Simulation summary

When Pt substituting for Pd (site 1 of 4) in LaHf2Pd9 [P4/mmm] (1 in 18) is calculated with DFT-PBEsol, the substitution energy is -0.13 eV. We ran PET-OMat-S (machine-learned potential) on the (111) surface of Mg2Rh6C [Fm-3m] (18.1 Å film) and found that its surface energy is 1.67 J/m2. When Zn substituting for Al (next to 2 P and 2 Sb) in Ga6Al2P7Sb [P1] (1 in 4) is calculated with r2SCAN+D4 (remark: doubtful), the substitution energy is 0.56 eV. When Ni<sub>6</sub>Zn<sub>2</sub>C [Fm-3m, cubic] is calculated with PET-OMat-S (machine-learned potential), the shear modulus (Hill average) is 76.87 GPa, the Young's modulus (Hill average) is 201.8 GPa, the elastic constant C11 is 258.6 GPa, the elastic constant C12 is 139.8 GPa, the elastic constant C44 is 91.38 GPa and the Poisson's ratio (Hill average) is 0.312. When a neutral interstitial H atom in Ba<sub>2</sub>PtNi [R3m, rhombohedral] (cell size N<sub>atoms</sub> = 28) is calculated with DFT (r2SCAN) (remark: doubtful), the net spin moment of the cell is 2.872 μB. When a (010) slab of CsRb<sub>4</sub>F<sub>5</sub> [C2/m, monoclinic] (6.0 Å thick) is calculated with DFT-PBEsol, the ionization energy is 5.10 eV. When Si substituting for P in ferrous pyrophosphate (Fe<sub>2</sub>P<sub>2</sub>O<sub>7</sub>) [C2/m, monoclinic] (1 out of 6) is calculated with vdW-DF-cx (remark: doubtful: it includes the strain energy of another functional's geometry), the substitution energy is -2.33 eV. When a (001) slab of CaIr<sub>4</sub>Si<sub>2</sub> [P4<sub>2</sub>/mnm, tetragonal] (3.8 Å thick) is calculated with PET-OMat-S (machine-learned potential), the surface energy is 1.84 J/m2. When melilite-type Be<sub>2</sub>Pr<sub>2</sub>GeO<sub>7</sub> is calculated with MS0 (remark: not the ground state), the largest spin moment on one atom is 1.885 μB. When a slab model of the (100) surface of Ag<sub>8</sub>Cu (~9 Å thick ({731} of the parent cubic lattice), outermost Ag replaced by Pd) is calculated with hybrid DFT (HSE06), the calculated band gap is 0.00 eV. We ran DFT-PBEsol on FeAl2B2 [P4/mbm] and found that its lattice constant a is 5.490 Å and its lattice constant c is 3.135 Å. We ran hybrid DFT (HSE06) on a (111) slab of Pd<sub>6</sub>Zn<sub>2</sub>B [Fm-3m, cubic] (4.6 Å thick) (remark: doubtful) and found that its density of states within about 0.2 eV of the Fermi level is 0.337 states/eV per atom.